First-principles data

Calculations on ScGaO3 (R3c) (-2% biaxial strain in the (0001) plane) with PBE yield a calculated band gap of 3.7 eV.